Computed values

1. ZnSe (zinc selenide), complex of a vacant Se site and H at an interstitial site, minimum-energy configuration at every charge state: r²SCAN (remark: not checked against measurements) relaxation volume in charge state +1 with the Fermi level at the valence band maximum 1.0 Å3, V_rel (q = +1, E_F = CBM) 11.5 Å3, lowest (most negative or least positive) strain derivative of the formation energy among defect orientations, (001) biaxial tension, charge state +1, Fermi level at the valence band maximum -24 meV/%, maximum dE_f/dε over defect orientations for biaxial tensile strain in the (001) plane, q = +1, E_F at the VBM 38 meV/%, minimum ∂E_form/∂ε over orientations, uniaxial tension along [110] with lateral relaxation, charge state +1, Fermi level at E_v -16 meV/%, upper limit over orientations of the formation energy vs. tensile strain slope, uniaxial stress along [110], charge +1, Fermi energy at the valence band edge 55 meV/%
2. monoclinic zirconia, complex of Y on the Zr site and a vacant O site, minimum-energy configuration at every charge state: r²SCAN (remark: not checked against measurements) relaxation volume in charge state +1 with the Fermi level at the valence band maximum 4.7 Å3, V_rel (q = +1, E_F = CBM) 4.8 Å3, strain derivative of the defect formation energy, dE_f/dε, for biaxial tension in the (001) plane, q = +1, E_F at the VBM -42 meV/%, dE^f/dε under [100] uniaxial tension, charge state +1, E_F = E_V -4 meV/%